Calculated properties

Task: estimate the PBEsol result for PbSiSb2 in R3m.
Answer: average DOS within approximately ±0.2 eV of the Fermi level 0.413 states/eV per atom and average electron speed at the Fermi level 6.496 10⁵ m/s

Q: What does PBE give for ordered Cd1.5Zn1.5As2 in P-42m (remark: doubtful)?
A: The average DOS within approximately ±0.2 eV of the Fermi level is 0.208 states/eV per atom.

Q: What does PBE+D3 give for CuSnO2 in P4mm (+3% uniaxial strain along [100])?
A: The average DOS within approximately ±0.2 eV of the Fermi level is 0.467 states/eV per atom and the average electron speed at the Fermi level is 3.243 10⁵ m/s.

Q: What does PBEsol give for SnCuAuAg in P3m1?
A: The average DOS within approximately ±0.2 eV of the Fermi level is 0.385 states/eV per atom and the average electron speed at the Fermi level is 9.197 10⁵ m/s.

Q: What does LDA give for ordered Ta0.5Nb0.5P in P3m1 (remark: doubtful)?
A: The average DOS within approximately ±0.2 eV of the Fermi level is 0.414 states/eV per atom.

Q: What does PBE give for TiNaO3 in P4mm?
A: The average DOS within approximately ±0.2 eV of the Fermi level is 0.599 states/eV per atom.

Q: What does r2SCAN give for FeCo in R-3m?
A: The average DOS within approximately ±0.2 eV of the Fermi level is 0.782 states/eV per atom, the average electron speed at the Fermi level is 3.479 10⁵ m/s, the spin polarization near the Fermi level is -67.36 % and the largest local magnetic moment (spin contribution) is 2.843 μB.
When FeCo (Pm-3m) is measured, the ordered moment is 2.9 μB (for Fe, ordered alloy, neutron diffraction and magnetometer).

Task: estimate the PBE+D3(BJ) result for ordered Sn1.5Ge0.5C in I-4m2 (remark: doubtful).
Answer: average DOS within approximately ±0.2 eV of the Fermi level 0.104 states/eV per atom

Task: estimate the vdW-DF-cx result for PbAu2P2 in Cmcm ((001)-plane biaxial strain: -1.5%).
Answer: average DOS within approximately ±0.2 eV of the Fermi level 0.338 states/eV per atom, strain energy Es 5.423 meV atom⁻¹ and average in-plane stress (tensile positive) -2.847 GPa

Task: estimate the PBE result for Mg2HgZnO4 in P4mm (+1.2% shear strain between [110] and [001]) (remark: doubtful).
Answer: average DOS within approximately ±0.2 eV of the Fermi level 0.034 states/eV per atom

Task: estimate the LDA result for NiRu in P2/m.
Answer: average DOS within approximately ±0.2 eV of the Fermi level 1.348 states/eV per atom

Task: estimate the RPBE result for Cd2BaSb2 in P-3m1 (remark: doubtful).
Answer: average DOS within approximately ±0.2 eV of the Fermi level 0.036 states/eV per atom

Q: What does SCAN give for HfTaTi2Si4 in Pmmm ((001)-plane biaxial strain: +2%)?
A: The average DOS within approximately ±0.2 eV of the Fermi level is 0.519 states/eV per atom.

Q: What does PBE+D3 give for Au3In2 in P-3m1 (-1% biaxial strain in the (0001) plane)?
A: The average DOS within approximately ±0.2 eV of the Fermi level is 0.295 states/eV per atom.

Q: What does PBEsol give for TiAgK2F6 in Fm-3m (remark: doubtful: the average over energy may be far from the value at the Fermi level itself, and can even change the other way)?
A: The average DOS within approximately ±0.2 eV of the Fermi level is 1.012 states/eV per atom.

Q: What does r2SCAN give for PdHfSe4 in P2/m?
A: The average DOS within approximately ±0.2 eV of the Fermi level is 0.180 states/eV per atom.

Q: What does PBEsol give for MoNb in Cmmm?
A: The average DOS within approximately ±0.2 eV of the Fermi level is 0.641 states/eV per atom and the average electron speed at the Fermi level is 7.476 10⁵ m/s.

Task: estimate the PBEsol result for WMoN2 in P-3m1 (+2% biaxial strain in the (0001) plane, other dimensions held).
Answer: average DOS within approximately ±0.2 eV of the Fermi level 0.473 states/eV per atom and average electron speed at the Fermi level 6.869 10⁵ m/s

Q: What does PBEsol give for antiperovskite GaCr3N (+3% strain applied along the [111] axis)?
A: The average DOS within approximately ±0.2 eV of the Fermi level is 1.027 states/eV per atom, the strain energy Es is 7.048 meV atom⁻¹ and the uniaxial stress (+ tensile, − compressive) is 7.056 GPa.

Q: What does PBE give for rhombohedral Ni3S2?
A: The average DOS within approximately ±0.2 eV of the Fermi level is 0.426 states/eV per atom.

Q: What does PBEsol give for Si5CGe4 in R3m?
A: The average DOS within approximately ±0.2 eV of the Fermi level is 0.086 states/eV per atom.

Task: estimate the PBEsol result for VMoN2 in P3m1 (-0.5% biaxial strain in the (0001) plane).
Answer: average DOS within approximately ±0.2 eV of the Fermi level 0.399 states/eV per atom, strain energy Es 1.105 meV atom⁻¹ and average in-plane stress (tensile positive) -3.720 GPa

Task: estimate the PBEsol result for NbVCN in P3m1 ((0001)-plane biaxial strain: -3%).
Answer: average DOS within approximately ±0.2 eV of the Fermi level 0.433 states/eV per atom, average electron speed at the Fermi level 3.850 10⁵ m/s, strain energy Es 40.12 meV atom⁻¹ and average in-plane stress (tensile positive) -23.04 GPa

Q: What does PBEsol give for Co4ZrSrAs4 in C2/m (ferromagnetic configuration)?
A: The average DOS within approximately ±0.2 eV of the Fermi level is 0.544 states/eV per atom, the spin polarization near the Fermi level is -5.25 % and the largest local magnetic moment (spin contribution) is 0.672 μB.